Simulation summary

amorphous Ge13Sb35Te25Se27 (at.%) by r2SCAN+rVV10 (remark: a learned potential made the glass) → harmonic heat capacity (100 K) 0.187 J/(g K), harmonic heat capacity (150 K) 0.211 J/(g K), harmonic heat capacity (200 K) 0.222 J/(g K), harmonic heat capacity (250 K) 0.227 J/(g K), harmonic heat capacity (300 K) 0.230 J/(g K), harmonic heat capacity (400 K) 0.233 J/(g K)
amorphous Hf60Cu40 (at.%) by DFT-r2SCAN (remark: a learned potential made the glass) → harmonic heat capacity (100 K) 0.142 J/(g K), harmonic heat capacity (150 K) 0.164 J/(g K), harmonic heat capacity (200 K) 0.174 J/(g K), harmonic heat capacity (250 K) 0.179 J/(g K), harmonic heat capacity (300 K) 0.182 J/(g K), harmonic heat capacity (400 K) 0.184 J/(g K)
amorphous Al0.85Sc0.15O1.225N0.183 by r2SCAN+rVV10 (remark: a learned potential made the glass) → harmonic heat capacity (500 K) 0.972 J/(g K), harmonic heat capacity (600 K) 1.02 J/(g K)
amorphous W58Ir37Fe5 (at.%) by DFT-r2SCAN (remark: a learned potential made the glass; some cells are partly ordered) → harmonic heat capacity (500 K) 0.136 J/(g K), harmonic heat capacity (600 K) 0.137 J/(g K)
amorphous As22Te78 (at.%) by r2SCAN+rVV10 (remark: a learned potential made the glass) → harmonic heat capacity (100 K) 0.177 J/(g K), harmonic heat capacity (150 K) 0.196 J/(g K), harmonic heat capacity (200 K) 0.203 J/(g K), harmonic heat capacity (250 K) 0.207 J/(g K), harmonic heat capacity (300 K) 0.210 J/(g K), harmonic heat capacity (400 K) 0.212 J/(g K)
amorphous Ge20Si20Sb29Te31 (at.%) by r2SCAN+rVV10 (remark: a learned potential made the glass) → harmonic heat capacity (100 K) 0.181 J/(g K), harmonic heat capacity (150 K) 0.213 J/(g K), harmonic heat capacity (200 K) 0.231 J/(g K), harmonic heat capacity (250 K) 0.240 J/(g K), harmonic heat capacity (300 K) 0.247 J/(g K), harmonic heat capacity (400 K) 0.253 J/(g K)
amorphous Nb58La42 oxide by r2SCAN+rVV10 (remark: a learned potential made the glass) → harmonic heat capacity (100 K) 0.189 J/(g K), harmonic heat capacity (150 K) 0.270 J/(g K), harmonic heat capacity (200 K) 0.331 J/(g K), harmonic heat capacity (250 K) 0.375 J/(g K), harmonic heat capacity (300 K) 0.407 J/(g K), harmonic heat capacity (400 K) 0.449 J/(g K)
amorphous Si27Se73 by r2SCAN+rVV10 (remark: a learned potential made the glass) → harmonic heat capacity (100 K) 0.224 J/(g K), harmonic heat capacity (150 K) 0.276 J/(g K), harmonic heat capacity (200 K) 0.309 J/(g K), harmonic heat capacity (250 K) 0.330 J/(g K), harmonic heat capacity (300 K) 0.343 J/(g K), harmonic heat capacity (400 K) 0.359 J/(g K)
amorphous Fe63Nb13B24 (at.%) by DFT-r2SCAN (remark: a learned potential made the glass) → harmonic heat capacity (100 K) 0.217 J/(g K), harmonic heat capacity (150 K) 0.307 J/(g K), harmonic heat capacity (200 K) 0.363 J/(g K), harmonic heat capacity (250 K) 0.399 J/(g K), harmonic heat capacity (300 K) 0.423 J/(g K), harmonic heat capacity (400 K) 0.451 J/(g K)
amorphous (La2O3)0.427(Nb2O5)0.162(SiO2)0.291(Bi2O3)0.12 by r2SCAN+rVV10 (remark: a learned potential made the glass) → harmonic heat capacity (500 K) 0.415 J/(g K), harmonic heat capacity (600 K) 0.428 J/(g K)
amorphous H40N10Si50 (mass density 1.798 g cm⁻³) by r2SCAN+rVV10 (remark: a learned potential made the glass; the alloy has partly unmixed) → harmonic heat capacity (100 K) 0.344 J/(g K), harmonic heat capacity (150 K) 0.528 J/(g K), harmonic heat capacity (200 K) 0.685 J/(g K), harmonic heat capacity (250 K) 0.813 J/(g K), harmonic heat capacity (300 K) 0.915 J/(g K), harmonic heat capacity (400 K) 1.06 J/(g K)
non-crystalline SiSrAlON (30.6 at.% Si, 10.5 at.% Sr, 2.6 at.% Al, 18 at.% O and 38.3 at.% N) by r2SCAN+rVV10 (remark: a learned potential made the glass) → harmonic heat capacity (100 K) 0.202 J/(g K), harmonic heat capacity (150 K) 0.319 J/(g K), harmonic heat capacity (200 K) 0.421 J/(g K), harmonic heat capacity (250 K) 0.508 J/(g K), harmonic heat capacity (300 K) 0.579 J/(g K), harmonic heat capacity (400 K) 0.685 J/(g K)